Calculated properties

Formula	Symmetry	Method	Crystal density [g/cm³]	Signed distance to the hull of all other phases (positive above) [meV per atom]
NaVCl3	R-3	r2SCAN+U	2.64	17